DFT results

- Co2O3 (I-4m2): r²SCAN+U+rVV10 total magnetic moment per atom 0.00 μ_B/atom
- Cr2TiNb16VO14 (#123): DFT (PBEsol) total magnetic moment per atom 0.00 μ_B/atom
- TiVO4 (#65): r²SCAN+U shear modulus G 126 GPa, E-modulus 324 GPa
- CuNiHfO4 (P4/nmm): r²SCAN+U (remark: the magnetic order is undecided) largest site-resolved magnetic moment 1.54 μB, Js 0.15 T, modulus of the electron spin polarization P(EF) 100 %, E(lowest non-FM order) − E(FM) -9 meV per magnetic atom
- ZnCrTiSe3S (#8): r²SCAN+rVV10 D_calc 5.10 g/cm³, energy relative to the most stable decomposition products 22 meV atom⁻¹, cohesion energy 4.17 eV atom⁻¹
- ScNi2Si3 (#139): r2SCAN meta-GGA (remark: the magnetic order is undecided) largest site-resolved magnetic moment 0.34 μB, Js 0.05 T, modulus of the electron spin polarization P(EF) 4 %, E(lowest non-FM order) − E(FM) 0.0 meV per magnetic atom
- SrVO3F (Pm): r2SCAN meta-GGA total magnetic moment per atom 0.00 μ_B/atom
- HgReCl6 (#146): r²SCAN+rVV10 total magnetic moment per atom 0.00 μ_B/atom
- ScTi4Co3Pd12 (R3m), (01-12) surface: DFT (PBEsol) E_surf 2.06 J/m2
- Cu3Co3O8 (C2/m): r²SCAN+U bulk modulus B 203 GPa
- LiGe2P3 (#36): HSE06 hybrid DFT average volume per atom 20.4 A^3/atom
- Mg3Sb2As4 (#12): r²SCAN+rVV10 total magnetic moment per atom 0.00 μ_B/atom